First-principles data

When Mo(N(CH3)2)4* ⟶ Mo(N(CH3)2)3* + N(CH3)2* over Mo(110) with preadsorbed Si at 11.4 atoms nm⁻² (simulation cell of 1.75 nm² in the surface plane) is calculated with r2SCAN+rVV10//rev-vdW-DF2 (remark: the same calculation in rev-vdW-DF2 missed its lab check on clean surfaces' barriers; the surface itself rearranges; DFT didn't follow the whole path), the energy of the activated complex relative to the reactant in the gas phase is -1.46 eV. We ran RPBE//rev-vdW-DF2 on HCOOH(ads) → HCOO(ads) + H(ads) on Ru(0001) with 1.3 nm⁻² of preadsorbed 1,5-cyclooctadiene (1.59 nm² cell, cod: 1,5-cyclooctadiene) (remark: any barrier to entering the layer is left out) and found that its energy of the activated complex relative to the reactant in the gas phase is 0.22 eV. We ran optB88-vdW//rev-vdW-DF2 on the reaction Rh(C2H4)2(Cp)* → Rh(C2H4)2* + (Cp)* on Rh(111) precovered with 5.1 O per nm² (simulation cell of 1.57 nm² in the surface plane) (remark: the same calculation in rev-vdW-DF2 missed its lab check on clean surfaces' barriers; any barrier to entering the layer is left out; only an estimate, as no saddle converged) and found that its energy of the activated complex relative to the reactant in the gas phase is -0.46 eV.